DFT results

Crystal  Symmetry  Method  Remark  Result
Ga2SiS  #122  HSE  -  electronic permittivity 9.54; refractive index 3.09; birefringence 0.104; reflectance below the gap 0.261; electronic polarisability 15.2 Å³ per formula unit
NaFe(SeO4)2  #12  r²SCAN+U  without LO-TO splitting  highest zone-center phonon frequency 987 cm⁻¹